First-principles data

We ran r2SCAN+rVV10 on La3RuI3 (P21/m) and found that its Bader partial charge averaged over La sites is 1.39 e, its Bader partial charge averaged over Ru sites is -2.00 e and its Bader partial charge averaged over I sites is -0.72 e.

We ran r2SCAN+rVV10 on C10H18MgN12O6 (P-1) and found that its Bader partial charge averaged over Mg sites is 1.78 e, its Bader partial charge averaged over C sites is 0.67 e, its Bader partial charge averaged over O sites is -1.32 e, its Bader partial charge averaged over N sites is -0.73 e and its Bader partial charge averaged over H sites is 0.45 e.

When Ti$_{2}$TaB$_{4}$ (No. 71) is calculated with DFT (r2SCAN), the electron occupation of the 3d subshell per titanium atom is 2.9, the mean energy of the filled titanium 3d states measured from the Fermi level is -2.00 eV, the electron occupation of the 5d subshell per tantalum atom is 3.9, the mean energy of the filled tantalum 5d states measured from the Fermi level is -4.21 eV, the electron occupation of the 2p subshell per boron atom is 2.6 and the mean energy of the filled boron 2p states measured from the Fermi level is -4.72 eV.

We ran DFT (r2SCAN) on RuAl6Ge2 (P-62m) and found that its bulk elastic modulus is 96 GPa.

We ran r2SCAN+rVV10 on C$_{17}$H$_{20}$F$_{2}$N$_{4}$O$_{3}$S (No. 1) and found that its E_above_hull is 305 meV/atom, its cohesive energy E$_{c}$ is 4.69 eV per atom and its calculated density is 1.60 g/cc.

We ran r2SCAN shifted to the HSE06 gap on KBaLaF$_{6}$ (No. 174) and found that its energy at which direct absorption first reaches 1 per micrometre is 9.12 eV, its calculated absorption onset energy minus bandgap is 0.03 eV, its energy at which direct absorption first reaches 10 per micrometre is 9.30 eV, its α$_{direct}$ at λ = 589 nm is 0.00 per μm and its theoretical maximum power conversion efficiency of a 0.5 μm thick solar cell from direct absorption is 0.0 %.

We ran r2SCAN+rVV10 on Sr$_{2}$Y$_{2}$Bi$_{2}$P (No. 139) and found that its unscreened Drude plasma energy is 2.37 eV, its minimum unscreened plasma energy over polarizations is 1.01 eV, its energy of the lowest-lying plasmon is 12.62 eV, its percentage of solar radiation absorbed by an opaque slab is 64 %, its light transmittance τ$_{v}$ of a 10 nm layer is 41 % and its energy width ΔE of the hyperbolic window is 0.00 eV.

We ran r2SCAN+U on Li$_{3}$MoO$_{4}$ (No. 59) and found that its energy offset ΔE to the next same-spin valence band is 0.02 eV.

We ran DFT (r2SCAN) on Au$_{4}$GeBi (No. 216) and found that its ε$_{1}$ at 633 nm is -0.17 and its imaginary part of the dielectric function at 633 nm is 21.

When Tl$_{3}$Mn$_{2}$VSe$_{6}$ (No. 12) is calculated with DFT (r2SCAN), the saturation magnetisation μ_0M_s is 0.42 T and the spin polarization P at the Fermi energy is 88 %.

When CaPt$_{3}$Ga$_{6}$ (No. 11) is calculated with DFT (r2SCAN), the volume per atom is 17.8 A^3/atom.

We ran DFT (r2SCAN) on Zr$_{3}$Pd$_{2}$Al$_{4}$ (No. 12) and found that its DOS(E$_{F}$) is 0.67 per eV per atom.

When ZrMnRh$_{4}$Zn$_{2}$ (No. 123) is calculated with DFT (r2SCAN), the volume dependence of the magnetic moment, ∂ln m/∂ln V is 0.51 and the bulk modulus under hydrostatic loading is 187 GPa.

When ZnInSb (No. 62) is calculated with r2SCAN+rVV10, the magnitude of the In quadrupole coupling constant is 80.7 MHz, the highest-frequency In NQR line is 13.0 MHz, the V$_{zz}$(Sb) is 4.11 ×10²¹ V/m², the electric field gradient asymmetry η at the antimony nucleus is 0.23, the magnitude of the Sb quadrupole coupling constant is 54.0 MHz and the highest-frequency Sb NQR line is 16.0 MHz.

We ran DFT (r2SCAN) on CaScGa2Al2 (P-3m1) and found that its energy width ΔE of the hyperbolic window is 0.00 eV and its average interband dielectric loss factor ε″ over the 800–2500 nm band is 35.

When Ag$_{2}$Br$_{3}$Cl (No. 6) is calculated with r2SCAN+rVV10, the formation energy is -0.37 eV per atom.